Computed values

Q: What does r2SCAN meta-GGA give for Ga₂Ge₂O₇ (P2₁/c)?
A: The C44 is 54.5 GPa, the C55 is 60.9 GPa, the C66 is 57.0 GPa, the C15 is 28.8 GPa, the C25 is 17.7 GPa and the C35 is 14.9 GPa.